compound, space group, case, functional, shortest I-Os distance [Å], shortest I-Al distance [Å], distance of I from the nearest ideal Al site (a vacated one) [Å]
cubic AlOs, Pm-3m, "bound I–vacancy pair, with the vacancy on the Al site,, iodine with 8 Os and 6 Al in its coordination shell", DFT-r2SCAN, 2.60, 3.10, 0.00